DFT results

HSE06 gives an O vacancy holding one H (charge 0; as H on metal; the missing O was bonded to 1 In, 1 Ga and 1 Zn; nearest metals Ga at 1.9 Å, Zn at 2.3 Å, In at 2.3 Å, Zn at 2.7 Å and In at 3.2 Å) in amorphous InGaZnO4 of low density (5.24 g/cm³) (remark: not checked against measurements; a learned potential made the glass; it may ionize in a larger cell) an energy relative to the mean of the two neighbouring charge states (positive if this form is never stable) of 0.18 eV.
PBEsol (partly with r2SCAN force constants) + T-matrix and Boltzmann transport gives Ru on C's site in C [Fd-3m] (neutral, 1e20 defects/cm³) (remark: the same calculation in r2SCAN missed its lab check; from a small supercell, whose images affect the defect strongly) a lattice thermal conductivity at 300 K (free paths limited by boundaries to 20 nm) of 64.8 W/(m K), a lattice thermal conductivity at 300 K (free paths limited by boundaries to 100 nm) of 178 W/(m K) and a lattice thermal conductivity at 300 K (free paths limited by boundaries to 1000 nm) of 340 W/(m K).
ωB97X-D3(BJ) predicts that gaseous SiH3OO (name: silylperoxyl radical) has a zero-point energy of 0.843 eV, a lowest harmonic wavenumber of 192 cm-1 and a highest harmonic wavenumber of 2308 cm-1.
RPBE on rescaled r2SCAN geometries predicts that a free-standing [010] NW (diameter 0.85 nm) of titanium monosilicide [Pnma, orthorhombic] (14 atoms per repeat, as Ti7Si7) (remark: not checked against measurements) has an excess energy over the bulk crystal (0 K) of 0.931 eV/atom and an excess energy per nominal surface area (0 K) of 2.11 J/m².